First-principles data

tetragonal Sc$_2$Zr$_2$FeRuCo$_2$ (space group I4mm), (001) plane strained biaxially by +2.4% | r²SCAN (remark: without LO-TO splitting) | top zone-centre optical mode 309 cm-1
cubic Rb$_2$NbMnF$_6$ (space group Fm$\bar{3}$m) | MACE-MPA-0 (machine-learned potential) (remark: without LO-TO splitting) | top zone-centre optical mode 354 cm-1